Computed values

As measured, AgF (Fm-3m) has a band gap of 2.8 eV. At the HSE level, AgF (P63/mmc) shows a theoretical energy gap of 1.51 eV. At the r²SCAN level, Y2Pt3AuAl4 (No. 115) shows a theoretical energy gap of 0.00 eV. At the HSE level, Na2Np2O7 (No. 14) shows a theoretical energy gap of 3.22 eV. According to HSE, KNa2AsBr6 (No. 146) has a theoretical energy gap of 4.07 eV. At the HSE level, Cs2NpS2Cl2 (No. 139) shows a theoretical energy gap of 1.75 eV. According to HSE, Sr3CuSb2O9 (No. 12) has a theoretical energy gap of 2.11 eV. At the GW (G0W0 from HSE06) level, Sn3GeTe4 (R3m) shows a theoretical energy gap of 0.40 eV. At the HSE level, CmPdBi (No. 216) shows a theoretical energy gap of 0.00 eV. At the HSE level, K5BrO6 (C2/m) shows a theoretical energy gap of 2.50 eV. At the r²SCAN level, Cu2AsSe3 (No. 43) shows a theoretical energy gap of 0.00 eV. According to r²SCAN, Sc4Ga3Sn (No. 25) has a theoretical energy gap of 0.00 eV. According to r²SCAN, TiFePdGa (F-43m) has a theoretical energy gap of 0.00 eV. At the GW (G0W0 from r2SCAN) level, ordered MgGe0.5Si0.5N2 (No. 31) shows a theoretical energy gap of 4.56 eV. At the HSE level, CaAg2MnBr6 (No. 148) shows a theoretical energy gap of 4.04 eV. At the HSE level, Cs2SnBr5F (I4mm) shows a theoretical energy gap of 2.82 eV. At the r²SCAN level, La2AuSn8 (No. 123) shows a theoretical energy gap of 0.00 eV. According to r²SCAN, Fe2Pd6Cu (No. 69) has a theoretical energy gap of 0.00 eV. According to HSE, Tl2ReOCl5 (I4mm) has a theoretical energy gap of 1.95 eV. According to HSE, KYTeSe (No. 160) has a theoretical energy gap of 2.09 eV. At the HSE level, KSmP2S7 (P21/c) (remark: 4f levels left out) shows a theoretical energy gap of 3.75 eV. At the r²SCAN level, TlUSbO6 (No. 74) shows a theoretical energy gap of 2.01 eV. At the HSE level, CuAl2Cr3Se8 (R3m) shows a theoretical energy gap of 1.52 eV. According to HSE, FrWCl6 (No. 15) has a theoretical energy gap of 1.30 eV. At the r²SCAN level, VCrAlC (No. 164) shows a theoretical energy gap of 0.00 eV. According to HSE, TaFe2Rh (No. 123) has a theoretical energy gap of 0.00 eV. According to HSE, Pb2Cu10O4(SeO3)4Cl7 (No. 8) has a theoretical energy gap of 2.59 eV. At the HSE level, Mg30NbVO32 (No. 123) shows a theoretical energy gap of 2.17 eV. At the HSE level, Sr2RhTeO6 (No. 12) shows a theoretical energy gap of 2.28 eV. At the HSE level, HfMnAs2 (P-6m2) shows a theoretical energy gap of 0.00 eV. When Ag2CO3 (monoclinic, P21/m) is measured, the band gap is 2.5 eV. According to HSE, Ag2CO3 (C2/c) has a theoretical energy gap of 2.09 eV. At the HSE level, LaGaSe3 (No. 12) shows a theoretical energy gap of 1.93 eV. According to HSE, K3NpPu2O9 (No. 164) has a theoretical energy gap of 2.23 eV.